First-principles data

XeF2 adsorbed on amorphous SiO2 with 4.1 Si-CH3 per nm², coverage 0.69 per nm², reacted: split into Xe (unbound), CH3F (with CH3 from the surface, unbound) and F (on Si), 2 Xe-F bonds opened; ωB97M-V//r2SCAN+rVV10 (remark: not checked against measurements; one small patch, and a learned potential made the glass; other products may be lower); reactive chemisorption energy, gas-phase reference (negative = exothermic) -6.79 eV
AlMe3 adsorbed on bare Pt(111), coverage 0.94 per nm², reacted: split into AlCH3 (on Pt) and 2 × CH3 (on Pt), 2 Al-C bonds opened; r2SCAN+rVV10 (remark: this method missed its lab check; counts from the monomer, though the vapour can be largely dimers; other products may be lower); reactive chemisorption energy, gas-phase reference (negative = exothermic) -3.87 eV
XeF₂ precursor or reactant on an unpassivated monoclinic HfO₂(1̄11) surface, coverage 0.76 per nm², reacted: split into Xe (on Hf) and 2 × F (on Hf), 2 Xe-F bonds opened; ωB97M-V//r2SCAN+rVV10 (remark: not checked against measurements; other products may be lower); reactive chemisorption energy, gas-phase reference (negative = exothermic) -3.06 eV
HF adsorbed on a bare ZrN(100) slab, coverage 0.73 per nm², reacted: split into F (on Zr) and H (on Zr), 1 F-H bond opened; RPBE (remark: the same calculation in r2SCAN+rVV10 missed its lab check; the program warned about an electronic state); reactive chemisorption energy, gas-phase reference (negative = exothermic) -2.08 eV
HfCl₄ on the bare In₂O₃(111) surface, bixbyite structure, coverage 0.56 per nm², reacted: split into HfCl3 (on In and O) and Cl (on In), 1 Hf-Cl bond opened; HSE06-D3//r2SCAN+rVV10 (remark: not checked against measurements; other products may be lower); reactive chemisorption energy, gas-phase reference (negative = exothermic) -3.79 eV
ZrCl4 adsorbed on GaN(0001), with OH on three in four of the top Ga atoms and H2O on the rest, coverage 0.95 per nm², reacted: split into ZrCl3 (on O) and Cl (on Ga), 1 Zr-Cl bond opened; HSE06-D3//r2SCAN+rVV10 (remark: not checked against measurements; the slab has an unscreened polarization field; the surface is metastable, as it has a lower form; other products may be lower); reactive chemisorption energy, gas-phase reference (negative = exothermic) -3.03 eV
SiMe2(NMe2)2 adsorbed on bare AlN(10-10), coverage 1.08 per nm², reacted: split into SiC4H12N (on Al and N) and C2H6N (on Al), 1 Si-N bond opened; r2SCAN+rVV10 (remark: not checked against measurements; other products may be lower); reactive chemisorption energy, gas-phase reference (negative = exothermic) -4.04 eV
Cl₂ adsorbate on the clean (0001) surface of cobalt, coverage 1.19 per nm², reacted: split into 2 × Cl (on Co), 1 Cl-Cl bond opened; vdW-DF2 (remark: the same calculation in r2SCAN+rVV10 missed its lab check); reactive chemisorption energy, gas-phase reference (negative = exothermic) -4.07 eV
adsorbed C₂H₄ on the Si₀.₅Ge₀.₅(100)-2×1 surface with singly H-terminated dimers (one H per dimer atom), coverage 0.82 per nm², reacted: C2H5 (with H from the surface, on Si); HSE06-D3//r2SCAN+rVV10 (remark: not checked against measurements; one random arrangement of the alloy; other products may be lower); reactive chemisorption energy, gas-phase reference (negative = exothermic) -1.75 eV
3-hexyne adsorbed on amorphous Si3N4 with 4.3 NH2 and 4.3 NH per nm², coverage 0.86 per nm², reacted: 1 of its C on 1 N, 1 of its C on 1 Si, inserted into a surface bond, and in the surface 1 Si-N bond opened; RPBE-D3//r2SCAN+rVV10 (remark: not checked against measurements; one small patch, and a learned potential made the glass; the surface is metastable, as it has a lower form; other products may be lower); reactive chemisorption energy, gas-phase reference (negative = exothermic) -1.50 eV
TiBr₄ adsorbate on the clean (110) surface of molybdenum, coverage 0.89 per nm², reacted: split into TiBr2 (on Mo) and 2 × Br (on Mo), 2 Br-Ti bonds opened; r2SCAN+rVV10 (remark: this method missed its lab check; other products may be lower); reactive chemisorption energy, gas-phase reference (negative = exothermic) -4.87 eV
SnI₄ adsorbate on the clean (111) surface of copper, coverage 1.14 per nm², reacted: split into SnI2 (on Cu) and 2 × I (on Cu), 2 I-Sn bonds opened; r2SCAN+rVV10 in VASP (remark: this method missed its lab check); reactive chemisorption energy, gas-phase reference (negative = exothermic) -5.37 eV
HCl on hydroxylated wurtzite ZnO(0001) (5.6 bridging OH/nm²), coverage 0.92 per nm², reacted: split into Cl (on Zn) and H (on O), 1 Cl-H bond opened; r2SCAN+rVV10 (remark: not checked against measurements; the slab has an unscreened polarization field); reactive chemisorption energy, gas-phase reference (negative = exothermic) -2.40 eV
F₂ adsorbate on 4H-SiC(0001) with a complete Si–H termination layer, coverage 1.02 per nm², reacted: split into F (on Si) and HF (with H from the surface, unbound), 1 F-F bond opened; r2SCAN+rVV10 (remark: not checked against measurements; other products may be lower); reactive chemisorption energy, gas-phase reference (negative = exothermic) -7.27 eV
AlMe2(OiPr) adsorbed on bare W(110), coverage 0.88 per nm², reacted: split into AlC4H10O (on W) and CH3 (on W), 1 Al-C bond opened; rev-vdW-DF2 (remark: the same calculation in r2SCAN+rVV10 missed its lab check; counts from the monomer, though the vapour can be largely dimers; other products may be lower); reactive chemisorption energy, gas-phase reference (negative = exothermic) -2.94 eV
Si2H6 adsorbed on bare C54-TiSi2(001), coverage 0.64 per nm², reacted: split into 2 × SiH3 (on Si and Ti), 1 Si-Si bond opened; r2SCAN+rVV10 (remark: not checked against measurements; the thin slab distorts; the surface is metastable, as it has a lower form; other products may be lower); reactive chemisorption energy, gas-phase reference (negative = exothermic) -2.26 eV
WCl₆ on hydroxylated monoclinic ZrO₂(1̄11) with 4.5 bridging OH per nm², coverage 0.75 per nm², reacted: split into WCl5 (on O and Zr) and Cl (on Zr), 1 W-Cl bond opened; rev-vdW-DF2//r2SCAN+rVV10 (remark: not checked against measurements; other products may be lower); reactive chemisorption energy, gas-phase reference (negative = exothermic) -3.02 eV
HfCp(NMe2)3 adsorbed on bare rutile SnO2(110), coverage 0.78 per nm², reacted: split into HfC9H17N2 (on O) and C2H6N (on Sn), 1 Hf-N bond opened; ωB97M-V//r2SCAN+rVV10 (remark: not checked against measurements; depends on the slab's thickness; other products may be lower); reactive chemisorption energy, gas-phase reference (negative = exothermic) -3.27 eV
H₂S on the clean SrO-terminated tetragonal SrTiO₃(001) surface, coverage 0.83 per nm², reacted: split into SH (on Sr) and H (on O), 1 S-H bond opened; ωB97M-V//r2SCAN+rVV10 (remark: not checked against measurements; the real surface's reconstruction is left out; other products may be lower); reactive chemisorption energy, gas-phase reference (negative = exothermic) -1.98 eV
MeSH adsorbed on bare Rh(111), coverage 1.01 per nm², reacted: split into CH3S (on Rh) and H (on Rh), 1 S-H bond opened; r2SCAN+rVV10 (remark: this method missed its lab check; other products may be lower); reactive chemisorption energy, gas-phase reference (negative = exothermic) -2.77 eV
clean Ta(110) surface with adsorbed ethanol, coverage 0.81 per nm², reacted: split into C2H5O (on Ta) and H (on Ta), 1 O-H bond opened; vdW-DF2 (remark: the same calculation in r2SCAN+rVV10 missed its lab check; other products may be lower); reactive chemisorption energy, gas-phase reference (negative = exothermic) -3.06 eV
O₃ adsorbed on Cl-terminated Ge(100)-(2×1) with one Cl per dimer atom, coverage 0.78 per nm², reacted: split into 3 × O (on Ge), 2 O-O bonds opened; RPBE-D3//r2SCAN+rVV10 (remark: not checked against measurements; other products may be lower); reactive chemisorption energy, gas-phase reference (negative = exothermic) -7.34 eV
Hf(MeCp)2Me(OMe) adsorbed on bare Cu2O(111), coverage 0.81 per nm², reacted: split into HfC13H17O (on O) and CH3 (on Cu), 1 Hf-C bond opened; RPBE-D3//r2SCAN+rVV10 (remark: not checked against measurements; other products may be lower); reactive chemisorption energy, gas-phase reference (negative = exothermic) -2.97 eV
SiMe2(NMe2)2 adsorbed on bare β-Ga2O3(010), coverage 0.73 per nm², reacted: split into SiC4H12N (on Ga and O) and C2H6N (on Ga), 1 Si-N bond opened; rev-vdW-DF2//r2SCAN+rVV10 (remark: not checked against measurements; the surface is metastable, as it has a lower form; other products may be lower); reactive chemisorption energy, gas-phase reference (negative = exothermic) -3.64 eV
WCl₅/α-Al₂O₃(0001) (clean surface), coverage 0.73 per nm², reacted: split into WCl4 (on Al and O) and Cl (on Al), 1 W-Cl bond opened; r2SCAN+rVV10 (remark: not checked against measurements; other products may be lower); reactive chemisorption energy, gas-phase reference (negative = exothermic) -3.41 eV
NH₃ on a GaAs(110) slab terminated by one OH per top Ga atom and one H per top As atom, coverage 0.74 per nm², reacted: NH4 (with H from the surface, unbound); r2SCAN+rVV10 (remark: not checked against measurements; the surface is metastable, as it has a lower form; other products may be lower); reactive chemisorption energy, gas-phase reference (negative = exothermic) -1.32 eV
acetic acid adsorbed on bare bixbyite Y2O3(111), coverage 0.52 per nm², reacted: split into C2H3O2 (on Y) and H (on O), 1 O-H bond opened; RPBE-D3//r2SCAN+rVV10 (remark: other products may be lower); reactive chemisorption energy, gas-phase reference (negative = exothermic) -2.90 eV
hexafluoroacetylacetone (enol) adsorbed on Si(111), with one H on each top Si atom, coverage 0.87 per nm², reacted: C5H3O2F6 (with H from the surface, on Si); r2SCAN+rVV10 (remark: not checked against measurements; other products may be lower); reactive chemisorption energy, gas-phase reference (negative = exothermic) -1.61 eV
Cr(CO)₆ on O-precovered Ru(0001) (quarter monolayer, hcp hollows, 2×2 periodicity), coverage 0.99 per nm², reacted: split into CrC5O5 (on Ru) and CO (on Ru), 1 Cr-C bond opened; r2SCAN+rVV10 (remark: not checked against measurements; other products may be lower); reactive chemisorption energy, gas-phase reference (negative = exothermic) -3.45 eV
SiH2(NEt2)2 adsorbed on amorphous InGaZnO4 with 6.9 OH per nm², coverage 0.43 per nm², reacted: SiC8H23N2 (with H from the surface, on Ga and O); rev-vdW-DF2//r2SCAN+rVV10 (remark: not checked against measurements; one small patch, and a learned potential made the glass; the surface is metastable, as it has a lower form; other products may be lower); reactive chemisorption energy, gas-phase reference (negative = exothermic) -1.93 eV
SiMe2Cl2 adsorbed on bare Ir(111), coverage 0.98 per nm², reacted: split into SiC2H6Cl (on Ir) and Cl (on Ir), 1 Si-Cl bond opened; rev-vdW-DF2 (remark: the same calculation in r2SCAN+rVV10 missed its lab check; other products may be lower); reactive chemisorption energy, gas-phase reference (negative = exothermic) -1.59 eV
SiMe3(OEt) adsorbed on bare θ-TaN(0001), ending in Ta, coverage 1.12 per nm², reacted: split into SiC4H11O (on Ta), CH2 (on Ta) and H (on Ta), 1 Si-C and 1 C-H bonds opened; r2SCAN+rVV10 (remark: this method missed its lab check; the surface is metastable, as it has a lower form; other products may be lower); reactive chemisorption energy, gas-phase reference (negative = exothermic) -4.82 eV